{"formula": "4H-silicon carbide", "sg": "No. 186", "case": "iron interstitial defect (Feᵢ), 4H polytype, charge -1, spin 1/2, about C1 symmetry, nucleus: Si with 4 C at 1.78 to 1.90 Å, 3.8 Å from the atom with the most spin", "xc": "HSE06 hybrid DFT", "remark": "the isotropic part lacks core polarization", "isotropic ²⁹Si hyperfine coupling a [MHz]": -25.3, "axial ²⁹Si hyperfine coupling b (A∥ = a + 2b) [MHz]": -1.58}
{"formula": "single H-for-Si substitution 2.5 Å under the mixed Ni–Si termination of NiSi(111)", "case": "axes b < a < c, H sits at the side of the vacancy, whose formation is included", "xc": "rev-vdW-DF2", "height of H above the clean surface's top atoms [Å]": -3.00, "displacement of H from the lattice site [Å]": 1.01, "distance from H to the nearest Ni [Å]": 1.66, "Bader charge of H [e]": -0.19, "largest displacement of a host atom [Å]": 0.57}
{"formula": "Pb_In defect in a free-standing InSe monolayer", "xc": "HSE06 hybrid DFT", "remark": "such sites, shapes and spins missed their lab check", "net spin moment (charge -1) [μB]": 0.0, "distance from the Pb atom to its nearest neighbour, Se (charge -1) [Å]": 2.91, "Bader charge of the Pb atom (charge -1) [e]": 0.74}
{"formula": "monoclinic zirconia", "sg": "No. 14", "case": "titanium substituting for zirconium (Ti_Zr), charge +1, spin 1/2, about C1 symmetry, nucleus: O with 3 Zr at 2.03 to 2.21 Å, 2.78 Å from the atom with the most spin", "xc": "HSE06 hybrid DFT", "remark": "a lower, rearranged state exists", "principal ¹⁷O hyperfine value (smallest in size) [MHz]": -0.10, "principal ¹⁷O hyperfine value (middle in size) [MHz]": -0.49, "principal ¹⁷O hyperfine value (largest in size) [MHz]": -19.4, "core-polarization part of the isotropic ¹⁷O hyperfine coupling [MHz]": 5.30}
{"formula": "*WOCl₄ + *SiCl₃ → *WOCl₃ + *SiCl₄ on Si-terminated tetragonal-phase WSi₂(112)", "xc": "rev-vdW-DF2", "remark": "a lower path, on which other bonds change too, may exist; the barrier may be far too high, as the path may not begin at the reactant's lowest pose; further bonds break past the saddle", "W-Cl distance in the transition state (breaking bond) [Å]": 2.65, "Cl-Si distance in the transition state (forming bond) [Å]": 2.45, "magnitude of the transition state's imaginary frequency (rigid slab) [cm-1]": 74, "net Bader charge on the adsorbate in the transition state [e]": -1.31, "zero-point correction to the forward barrier [eV]": -0.03}
{"formula": "pristine ruthenium (0001) substrate", "case": "surface Ru atom (bonded to 9 Ru, and to C of the adsorbate; level with the adsorbate-free surface's top heavy atom; one of 3 alike) beside the adsorbed product of the step Pt(MeCp)Me3 → C9H15Pt* + H* (Pt(MeCp)Me3 dissociates at a C-H bond of the ring's methyl), surface concentration Γ = 0.99 nm⁻²", "xc": "r²SCAN+rVV10", "remark": "the product may have lower forms", "shortest bond length Ru-Ru [Å]": 2.56, "longest bond length Ru-Ru [Å]": 2.76, "bond length Ru-C (to the adsorbate) [Å]": 2.24}
{"formula": "a-InGaZnO (In:Ga:Zn = 3:1:1)", "case": "Ga atom (with a share of the trapped electrons; neighbours O at 1.85, 1.87 and 1.98 Å; nearest metal In at 2.67 Å; 4.91 Å from the defect) at an O vacancy holding one H (charge -1; as H on metal; the missing O was bonded to 3 In and 1 Ga; nearest metals Ga at 1.7 Å, In at 2.4 Å, In at 2.6 Å, In at 2.9 Å and In at 3.4 Å)", "xc": "r²SCAN ΔSCF", "remark": "not checked against measurements; a learned potential made the glass; it may ionize in a larger cell; metals trap two of the electrons, and in HSE06 such forms are almost never as stable as charge +1; includes a lasting rearrangement of the glass; without the cell's charged background, about 0.2 eV higher per unit of positive charge", "core-level Ga 2p binding-energy shift (relative to its element's mean in the defect-free film) [eV]": -0.83}
{"formula": "reaction Rh(MeCp)(chd)(g) + 5/4 HCHO(g) → Rh(s) + 2 C6H6(g) + 5/4 CO(g) + 11/4 H2(g)", "case": "chd: 1,3-cyclohexadiene", "xc": "optB88-vdW//rev-vdW-DF2", "remark": "this method missed its lab check, putting depositions too far uphill", "electronic reaction energy [eV]": -0.08, "reaction free energy with each gas at 1 bar (200 °C) [eV]": -2.91, "reaction free energy with each gas at 1 bar (300 °C) [eV]": -3.39, "reaction free energy with each gas at 1 bar (400 °C) [eV]": -3.87}
{"formula": "HfSiO4", "sg": "I41/amd", "case": "vacancy of Si, charge -4", "xc": "r2SCAN meta-GGA", "remark": "such values missed their lab check, which had only other elements; the frozen core may make Hf's shifts 10 to 20% too large", "initial-state Hf 4f binding-energy shift from the perfect crystal (mean over 2 atoms 2.8 Å from the defect's centre) [eV]": -1.65, "initial-state Hf 4f binding-energy shift from the perfect crystal (mean over 2 atoms 3.8 Å from the defect's centre) [eV]": -1.53}
{"formula": "the gas-phase reaction Co(acac)3 + HF → CoF(acac)2 + Hacac", "case": "acac: acetylacetonato", "xc": "transition-state theory on r²SCAN-D4//PBE0-D3(BJ)", "remark": "not checked against measurements; the saddle lies below the separated products; the functionals disagree widely; a ground state's spin is unsure; the products need a change of spin; the barrier from the reactants' complex may be much higher", "log10 of the rate per molecule in s⁻¹ under 100 Pa of the co-reactant (200 °C)": -6.7, "log10 of the rate per molecule in s⁻¹ under 100 Pa of the co-reactant (300 °C)": -4.9, "log10 of the rate per molecule in s⁻¹ under 100 Pa of the co-reactant (400 °C)": -3.6}
{"formula": "low-density amorphous InGaZnO₄ (5.24 g/cm³)", "case": "O atom (bonded to 2 In and 2 Zn; 2.77 Å from the defect) at an O vacancy holding two H (charge 0; as two H on metals; the missing O was bonded to 2 In and 2 Zn; nearest metals Zn at 2.1 Å, In at 2.2 Å, Zn at 2.6 Å, In at 3.2 Å and Ga at 3.4 Å)", "xc": "LAK on r²SCAN geometries", "remark": "such values missed their lab check; a learned potential made the glass; includes a lasting rearrangement of the glass", "quadrupole coupling C_Q of ¹⁷O [MHz]": 2.32}
{"formula": "CO adsorbed on Si(100)-(2×1), with one NH2 and one H on each dimer, and every NH2 on the same side of the row", "case": "coverage 0.85 per nm², reacted: CH2NO (with NH2 from the surface, on Si)", "xc": "r²SCAN+rVV10", "remark": "not checked against measurements; other products may be lower", "reactive adsorption energy from the gas (negative if exothermic) [eV]": -0.85}
{"formula": "F-terminated α-Al₂O₃(0001) (10.2 F/nm²)", "case": "reaction Al* + 3 F* + SiH4(g) → Al vacancy + AlHF2(g) + SiH3F(g) at a top Al atom (originally bonded to 3 F and 3 O), on a reconstructed surface, cell area 1.37 nm²", "xc": "r²SCAN+rVV10", "remark": "this method missed its lab check on which materials etch; the starting site has a lower form; the surface has many rebuilt forms, and lower ones may exist", "overall reaction energy per atom removed [eV]": 5.19}
{"formula": "t-Hf₀.₅Zr₀.₅O₂ (110) slab in vacuum (P42/nmc, 6 cation layers)", "case": "1 NH-for-O substitution(s) per 26 Å² surface cell on each side, layer-by-layer Hf/Zr ordering, indices of the 3.6 × 3.6 × 5.2 Å bulk cell", "xc": "one-shot HSE06 on r²SCAN+rVV10 orbitals and geometries", "remark": "not checked against measurements; it may have no barrier to the lower form; only metastable", "surface energy (mean of both faces, relative to the crystal and free NH3 and H2O at 0 K) [J/m2]": 2.3, "energy relative to the bulk monoclinic (P21/c) phase and free NH3 and H2O at 0 K [meV per cation]": 758.2, "energy change from the bare film (per O replaced by NH, taking up NH3 and giving off H2O, negative if favorable) [eV]": 0.826}
{"formula": "the reaction CHCHCC* → C2H2* + C2* on Si-terminated CoSi2(111)", "xc": "rev-vdW-DF2", "C-C distance in the transition state (breaking bond) [Å]": 2.06, "magnitude of the transition state's imaginary frequency (rigid slab) [cm-1]": 242, "net Bader charge on the adsorbate in the transition state [e]": -2.69, "zero-point correction to the forward barrier [eV]": -0.07}
{"formula": "C15 ScNi₂", "case": "r2SCAN-optimized geometry", "xc": "PBEsol + Boltzmann transport with a constant mean free path", "remark": "the same calculation in r2SCAN missed its lab check", "ordinary weak-field Hall coefficient at 295 K (negative if electron-like) [×10⁻¹⁰ m³/C]": 0.784}